Calculated properties

Crystal & System & Functional & Remark & Closest-approach distance at 1 eV [Å] & Closest-approach distance at 3 eV [Å] & Closest-approach distance at 10 eV [Å] & Closest-approach distance at 30 eV [Å] & Closest-approach distance at 100 eV [Å] & Closest-approach distance at 300 eV [Å] \\
\hline
Li + Fe system (two neutral atoms in free space) & b = 0 trajectory on the lowest electronic state found, as a function of relative translational energy & scalar-relativistic CCSD(T) & not checked against measurements & 1.616 & 1.374 & 1.078 & 0.843 & 0.611 & 0.4164 \\